Simulation summary

With PBEsol, we obtain for Sr2ScAsO6 (I4/m) a ρ of 5.50 g/cm³.
Calculations on orthorhombic RbCsC2 (No. 62) with HSE06 yield a calculated Eg^dir of 4.50 eV and a calculated band gap including spin-orbit coupling of 4.50 eV.
With HSE06, we obtain for monoclinic BiPb3LiO5 (No. 8) an enthalpy of formation of -1.18 eV atom⁻¹.
Calculations on Nb6PdAu (Pm-3) (wavelength: 633, thickness: 10) with r2SCAN yield a chroma √(a*² + b*²) of 1, a planar-surface αs of 31 %, a daylight transmittance at a film thickness of 10 nm of 12 %, a photon-energy span of the hyperbolic band of 0.00 eV, a ΔR between polarizations at 633 nm of 0 points and a ⟨σ_abs⟩/V over the 400–700 nm band for a small sphere in H₂O of 9.5 μm² per μm³.